DFT results

1. Ta2WMo6 [C2/m]: EAM (force field) polycrystalline shear modulus in the Voigt-Reuss-Hill approximation 113.6 GPa, Hill Young's modulus EH 297.4 GPa, VRH Poisson's ratio 0.309, isotropic aggregate VP 5.653 km s⁻¹, polycrystalline transverse sound velocity 2.974 km s⁻¹, θD from elastic constants 392.0 K
2. Ba2YS3 [C2/m], (0 1 0) surface plane, 18.9 Å thick: SG4 (remark: doubtful: it includes the strain energy of another functional's geometry) surface energy 0.91 J m⁻²
3. Ca2MgPt4Ge3 [C222], Cu substituting for Pt (site 2 of 3), 1 in 12: GGA-PBEsol (remark: doubtful: the cells may differ in a second way, such as a distortion that only some of them made, so their differences needn't come from the stated change) electronic density of states near the Fermi level (within about 0.4 eV) 0.493 states/eV per atom
4. Ga4BAs5 [I-4], neutral As-site vacancy (next to 4 Ga), vs. pure elements, 40 atoms/cell: GGA-PBEsol (remark: doubtful) energy of formation 2.82 eV
5. Co4NiSi10 [I4/mmm], Ir dopant on a Co site (site 2 of 2), doped with 12.5% iridium: r²SCAN electronic density of states near the Fermi level (within about 0.4 eV) 0.254 states/eV per atom
6. Hf5Te4 [I4/m], (101) surface, 7.0 Å film: HSE calculated energy gap 0.00 eV
7. MgLaRhSi2 [I-4m2], (1 0 0) surface plane, 6.2 Å thick: r2SCAN+SOC electronic density of states near the Fermi level (within about 0.2 eV) 0.574 states/eV per atom
8. Cs2CdGeTe4 [I-42m], (100) surface, 13.5 Å film: HSE calculated direct band gap 1.906 eV
9. RbAg3Te2 [P-3m1], neutral Rb-site vacancy, periodic cell with 36 atoms: HSE calculated maximum gap around the Fermi energy 2.364 eV, calculated E_LUMO − E_HOMO 0.000 eV
10. Y3SbO7 [Cmcm], Hf substituting for Y (8-fold site), 1 in 12: r2SCAN+rVV10 substitution energy E_sub 2.57 eV
11. Ba3Rh [Cmcm], (110) surface, 12.2 Å film: GGA-PBEsol work function φ 2.36 eV
12. VMoAs4 [Cm]: r²SCAN E_form -0.36 eV atom⁻¹
13. In4AlP2As3 [Cm], Hg dopant on an In site (site 2 of 4), 1 in every 12 substituted: DFT-LDA (remark: doubtful) net spin magnetisation per cell 0.000 μ_B, largest single-site spin moment (m_max) 0.000 μ_B
14. HfLi4Hg [C2/m]: MACE-MPA-0 (machine-learned potential) θD from elastic constants 172.7 K
15. Rb2Li2ZrTe4 [C2], neutral Te-site vacancy, vs. pure elements, 36 atoms/cell: MACE-MPA-0+D3(BJ) (machine-learned potential) energy of formation 3.03 eV
16. Bi2SSeI2, Br dopant on an I site (site 2 of 2) in a sheet, 1 in every 12 substituted: r²SCAN substitution energy E_sub -0.35 eV
17. Pd3Ag2S [P4_132], (0 0 1) surface plane, 7.2 Å thick: PET-OMAD-S (machine-learned potential) surface energy 1.05 J m⁻²
18. PdCo2NiGe2 [P3m1], Pt substituting for Ni, 1 in 6: optB88-vdW electronic density of states near the Fermi level (within about 0.4 eV) 0.766 states/eV per atom, spin polarization around the Fermi energy -6.42 %, largest single-site spin moment (m_max) 0.265 μ_B
19. MgMnP [P4/nmm], Pb dopant on a Mg site, 1 in every 8 substituted: DFT-LDA electronic density of states near the Fermi level (within about 0.4 eV) 0.741 states/eV per atom, spin polarization around the Fermi energy 3.02 %, net spin magnetisation per cell 18.45 μ_B, largest single-site spin moment (m_max) 2.433 μ_B
20. Zn3S2Se [Cmc21], (110) surface, 11.3 Å film: PBEsol+D3(BJ) E_vac − E_CBM 3.83 eV
21. Cs4TlCl5 [I4], (1 1 0) surface plane, 22.7 Å thick: HSE calculated energy gap 4.97 eV
22. Li6UO6 [R-3m], (10-11) surface, 15.5 Å film: r²SCAN ionization potential (IP) 4.96 eV
23. Sr2Rh4Sn3Bi [P-4m2], neutral Sn-site vacancy (4-fold site), periodic cell with 30 atoms: r²SCAN electronic density of states near the Fermi level (within about 0.4 eV) 0.581 states/eV per atom
24. RuCo2Ag [P3m1], (11-20) surface plane, 5.3 Å thick: HSE electronic density of states near the Fermi level (within about 0.2 eV) 0.362 states/eV per atom, spin polarization around the Fermi energy -10.85 %, largest single-site spin moment (m_max) 2.195 μ_B